First-principles data

TlWOBr4 (#12), neutral V(Br) center (site 1 of 2), 28-atom host supercell, chemical potentials taken from the elemental phases
functional: DFT-PBEsol
remark: doubtful: it includes the strain energy of another functional's geometry
formation enthalpy: 2.40 eV

Co3Fe4Mn (#166), neutral V(Co) center, 32-atom host supercell, chemical potentials taken from the elemental phases
functional: DFT-PBEsol
formation enthalpy: 2.06 eV

Sc4PAsSb2 (#10), neutral As(i) center, 32-atom host supercell, chemical potentials taken from the elemental phases
functional: DFT-HSE06
remark: doubtful: it includes the strain energy of another functional's geometry
formation enthalpy: 2.52 eV

GaIn7Te3Se5 (#156), neutral V(In) center (site 1 of 7), 48-atom host supercell, chemical potentials taken from the elemental phases
functional: r²SCAN+D3(BJ)
formation enthalpy: 3.25 eV

CuAgRuO4 (#74), neutral V(Ag) center, 28-atom host supercell, chemical potentials taken from the elemental phases
functional: PET-OMat-S (machine-learned potential)
formation enthalpy: 0.46 eV

CuPd9Pt2 (#123), neutral V(Cu) center, 48-atom host supercell, chemical potentials taken from the elemental phases
functional: r²SCAN+SOC
remark: doubtful: it includes the strain energy of another functional's geometry
formation enthalpy: 1.49 eV

GaIrBaO6 (#149), neutral H(i) center, 27-atom host supercell, chemical potentials taken from the elemental phases
functional: mBEEF
remark: doubtful: it includes the strain energy of another functional's geometry
formation enthalpy: -1.36 eV

ScTi3 (P63/mmc), neutral Sc vacancy, 24-atom cell, Ti-rich
functional: PET-MAD-S 1.6 (machine-learned potential)
formation enthalpy: 2.61 eV

In3Sc2YN6 (#123), neutral V(Sc) center, 48-atom host supercell, chemical potentials taken from the elemental phases
functional: DFT-PBEsol
formation enthalpy: 8.38 eV

AlBAs2 (#160), neutral V(Al) center (site 2 of 2), 72-atom host supercell, chemical potentials taken from the elemental phases
functional: PET-OMat-S (machine-learned potential)
formation enthalpy: 1.38 eV

Ag3CsBr6 (#1), neutral Ag(i) center, 30-atom host supercell, chemical potentials taken from the elemental phases
functional: DFT-HSE06
remark: doubtful: it includes the strain energy of another functional's geometry
formation enthalpy: -0.94 eV

Ga6In2Se7S (#156), neutral V(Se) center (site 3 of 7), 48-atom host supercell, chemical potentials taken from the elemental phases
functional: PET-OMat-S+D3(BJ) (machine-learned potential)
formation enthalpy: 2.86 eV

Rh5IrMo2 (#38), neutral V(Rh) center (site 3 of 3), 32-atom host supercell, chemical potentials taken from the elemental phases
functional: DFT-r2SCAN
formation enthalpy: 2.37 eV

Mg2YSnN (P4/mmm), neutral Y vacancy, 30-atom cell, from the pure elements
functional: AM05
remark: doubtful: it includes the strain energy of another functional's geometry
formation enthalpy: 4.44 eV

AgAuTi4 (#123), neutral Ti(Au) center, 24-atom host supercell, chemical potentials taken from the elemental phases
functional: PET-MAD-S 1.6 (machine-learned potential)
formation enthalpy: 1.50 eV

Mo2WTa (#123), neutral V(W) center, 32-atom host supercell, chemical potentials taken from the elemental phases
functional: MACE-MPA-0 (machine-learned potential)
formation enthalpy: 3.82 eV

AuTa4SiC2 (#187), neutral V(Au) center, 32-atom host supercell, chemical potentials taken from the elemental phases
functional: DFT-HSE06
remark: doubtful: it includes the strain energy of another functional's geometry
formation enthalpy: 2.52 eV

ScSr2O3Cl (#129), neutral Cu(i) center, 28-atom host supercell, chemical potentials taken from the elemental phases
functional: PET-OMat-S (machine-learned potential)
formation enthalpy: 3.31 eV

FeMo4Ta5 (#123), neutral V(Mo) center (8-fold site), 40-atom host supercell, chemical potentials taken from the elemental phases
functional: PET-OMat-S (machine-learned potential)
formation enthalpy: 3.08 eV

Nb3Ru (Fm-3m), neutral H interstitial, 32-atom cell, from the pure elements
functional: DFT-PBEsol
formation enthalpy: 0.04 eV

LaRh2P2 (P3221), neutral P-on-Rh antisite (site 2 of 2), 30-atom cell, from the pure elements
functional: SevenNet-0 (machine-learned potential)
formation enthalpy: 1.77 eV

K4H3F (Pm-3m), neutral H vacancy, 32-atom cell, from the pure elements
functional: DFT-r2SCAN
formation enthalpy: 1.21 eV

Al6P2As3Sb (#156), neutral V(Al) center (site 5 of 6), 48-atom host supercell, chemical potentials taken from the elemental phases
functional: MS0
remark: doubtful: it includes the strain energy of another functional's geometry
formation enthalpy: 3.91 eV

Ga3Cr (#136), neutral V(Cr) center, Ga-rich case, periodic cell with 32 atoms
functional: SevenNet-0 (machine-learned potential)
formation enthalpy: 0.44 eV